Calculated properties

| compound | symmetry | system | theory | remark | result |
|---|---|---|---|---|---|
| Hf$_{2}$S$_{2}$SeTe | Cm | at a pressure of 4 GPa | r²SCAN+D3(BJ) | - | volume 23.0 Å^3/atom |
| FePtCuNi2 | Cm | R3m order with 20% unlike pairs | PBEsol+DMFT | - | largest long-lived d-shell local moment in the paramagnetic state 2.371 μ_B; instantaneous d-shell moment (maximum over sites) 2.661 μ_B |
| CSe$_{2}$ | Cmce | - | HSE12s | - | theoretical bandgap energy 2.50 eV |
| NbCu$_{2}$CoAl$_{2}$ | Pmma | +2% uniaxial strain parallel to [010] | PET-MAD-S 1.6 (machine-learned potential) | - | E(ε) − E(0) 1.907 meV atom⁻¹; uniaxial tensile stress (negative in compression) 2.106 GPa |
| Cs$_{2}$K$_{3}$AuO$_{2}$Te | P$\bar{4}$m2 | - | r²SCAN+D3(BJ)-ATM | - | volume 33.3 Å^3/atom |
| CaCd2AsSb | P3m1 | - | PBEsol | - | formation energy per atom -0.51 eV atom⁻¹ |
| Ni$_{5}$Si | P$\bar{6}$2m | +1.5% uniaxial strain parallel to [11$\bar{2}$0] | PET-MAD-S 1.6 (machine-learned potential) | - | volume 10.4 Å^3/atom |
| Cs$_{2}$LiFeCl$_{6}$ | Fm$\bar{3}$m | - | r2SCAN | not the ground state | volume 26.0 Å^3/atom |
| cubic Laves phase UAl$_{2}$ | - | +2% uniaxial strain parallel to [001] | HSE06 | - | N(E) within ~0.2 eV of E$_{F}$ 0.327 states/eV per atom; spin polarization ratio near the Fermi energy -18.46 %; largest atomic spin magnetic moment 2.534 μ_B |
| ZrTi$_{2}$Pt$_{3}$Si$_{3}$ | P3m1 | +1% equibiaxial strain in (0001) | HSE06 | - | volume 17.6 Å^3/atom |
| CeCu₂Pb₂ intermetallic | I4/mmm | - | PET-OMat-S (machine-learned potential) | - | volume 23.9 Å^3/atom |
| Mn$_{3}$FePd$_{4}$ | P2/m | +0.5% equibiaxial strain in (001) | PET-OMat-S (machine-learned potential) | - | E(ε) − E(0) 0.545 meV atom⁻¹; average in-plane stress (tensile positive) 1.168 GPa |